{"compound": "amorphous SiO2 with 4.1 OH per nm²", "system": "reaction [C10H22Si]H* + RuO4 → [C10H22Si]ORuO2(OH)* at a full inhibitor layer of (dimethylamino)dimethyl(octyl)silane (bound by SiMe2(nOct)(NMe2) + H* → SiC10H23* + C2H7N; 2.8 per nm²), less one molecule per cell,, 1.45 nm² cell", "method": "r2SCAN+rVV10", "remark": "not checked against measurements; one patch of a glass that a learned potential made; the reference layer relaxed to a lower form; the slab has a lower form", "apparent activation energy relative to the separated reactants [eV]": 0.54, "energy barrier with respect to the adsorbed state [eV]": 0.99, "reaction energy before product desorption, relative to the separated reactants [eV]": -1.20}
{"compound": "(0001)-oriented wurtzite ZnO with a hydroxyl-terminated surface carrying 5.6 bridged OH groups/nm²", "system": "reaction O-H* + Ru(EtCp)2 → O-Ru(EtCp)* + EtCpH (Ru(EtCp)2 = bis(ethylcyclopentadienyl)ruthenium) at a full inhibitor layer of butanethiol (bound by BuSH + OH* → C4H9S* + H2O; 5.5 per nm²), less one molecule per cell,, 1.44 nm² of surface per supercell", "method": "rev-vdW-DF2//r2SCAN+rVV10", "remark": "not checked against measurements; from a constrained structure, not a true saddle; the polar slab has an unscreened field", "apparent activation energy relative to the separated reactants [eV]": 4.38, "energy barrier with respect to the adsorbed state [eV]": 4.89, "transition-state destabilization by the inhibitor (positive if raised), inhibited minus uninhibited surface at their respective best sites [eV]": 3.36}
{"compound": "clean (110) surface of copper", "system": "reaction HfCl4 → HfCl3* + Cl* at a full inhibitor layer of aniline (bound by aniline → C6H6N* + ½ H2; 3.7 per nm²), 1.08 nm² of surface per supercell", "method": "r2SCAN+rVV10", "remark": "not checked against measurements; from a constrained structure, not a true saddle; the inhibitors move aside, over an unknown barrier", "apparent activation energy relative to the separated reactants [eV]": 0.12, "energy barrier with respect to the adsorbed state [eV]": 0.81, "transition-state destabilization by the inhibitor (positive if raised), inhibited minus uninhibited surface at their respective best sites [eV]": 2.04}
{"compound": "clean (110) surface of tungsten", "system": "reaction MoF6 → MoF5* + F* at a full inhibitor layer of butylphosphonic acid (bound by BuPO3H2 → PC4H10O3* + ½ H2; 5.4 per nm²), 1.48 nm² of surface per supercell", "method": "optB88-vdW//r2SCAN+rVV10", "remark": "not checked against measurements; from a constrained structure, not a true saddle; the inhibitors move aside, over an unknown barrier; the top may be a constrained point on the way into the layer", "apparent activation energy relative to the separated reactants [eV]": 0.03, "transition-state destabilization by the inhibitor (positive if raised), inhibited minus uninhibited surface at their respective best sites [eV]": 2.74}
{"compound": "bare Mo(110)", "system": "reaction InCp → In* + C5H5* (InCp = (cyclopentadienyl)indium) at a full inhibitor layer of aniline (bound by aniline → C6H6N* + ½ H2; 2.6 per nm²), less one molecule per cell,, 1.54 nm² cell", "method": "r2SCAN+rVV10", "remark": "not checked against measurements", "apparent activation energy relative to the separated reactants [eV]": -1.58, "energy barrier with respect to the adsorbed state [eV]": 0.32, "transition-state destabilization by the inhibitor (positive if raised), inhibited minus uninhibited surface at their respective best sites [eV]": 1.01, "reaction energy before product desorption, relative to the separated reactants [eV]": -2.17}
{"compound": "hydroxylated monoclinic HfO2(-111) surface with 2.3 terminal and 2.3 bridging OH groups per nm²", "system": "reaction O-H* + HfCl4 → O-HfCl3* + HCl at a full inhibitor layer of (dimethylamino)trimethylsilane (bound by SiMe3(NMe2) + H* → SiC3H9* + C2H7N; 3.1 per nm²), less one molecule per cell,, 1.31 nm² of surface per supercell", "method": "HSE06-D3(BJ)//r2SCAN+rVV10", "remark": "not checked against measurements; from a constrained structure, not a true saddle; the reference layer relaxed to a lower form", "apparent activation energy relative to the separated reactants [eV]": -1.37, "energy barrier with respect to the adsorbed state [eV]": 1.44, "transition-state destabilization by the inhibitor (positive if raised), inhibited minus uninhibited surface at their respective best sites [eV]": 1.29}
{"compound": "hydroxylated rutile SnO2 (110) slab with 4.7 terminal OH/nm² and 4.7 bridging OH/nm²", "system": "reaction O-H* + Ru(tmm)(CO)3 → O-Ru(CO)3(tmm·H)* (Ru(tmm)(CO)3 = tricarbonyl(trimethylenemethane)ruthenium) at a full inhibitor layer of (dimethylamino)trimethylsilane (bound by SiMe3(NMe2) + H* → SiC3H9* + C2H7N; 2.3 per nm²), less one molecule per cell,, 1.29 nm² of surface per supercell", "method": "rev-vdW-DF2//r2SCAN+rVV10", "remark": "not checked against measurements; sensitive to the slab's thickness", "apparent activation energy relative to the separated reactants [eV]": 0.78, "energy barrier with respect to the adsorbed state [eV]": 1.37, "transition-state destabilization by the inhibitor (positive if raised), inhibited minus uninhibited surface at their respective best sites [eV]": 0.05, "reaction energy before product desorption, relative to the separated reactants [eV]": -0.36}
{"compound": "clean (0001) surface of ruthenium", "system": "reaction Mn(EtCp)2 → Mn(EtCp)* + EtCp* (Mn(EtCp)2 = bis(ethylcyclopentadienyl)manganese), 1.01 nm² of surface per supercell", "method": "r2SCAN+rVV10", "remark": "this method missed its lab check on barriers; from a constrained structure, not a true saddle; the gas's spin state is unsure", "apparent activation energy relative to the separated reactants [eV]": -3.86}